{"formula": "am-InGaZnO4", "case": "Ga atom (bonded to 4 O; 3.93 Å from the defect) at interstitial H (charge -1; as H on metal; nearest metals Ga at 1.7 Å, Zn at 1.7 Å, Ga at 3.0 Å, In at 3.3 Å and Ga at 3.4 Å)", "xc": "HSE06 on r2SCAN geometries", "remark": "such values missed their lab check; a learned potential made the glass; the structure isn't a minimum in HSE06; usually not the lowest form at this charge", "⁷¹Ga quadrupole coupling constant (C_Q) [MHz]": 15.0}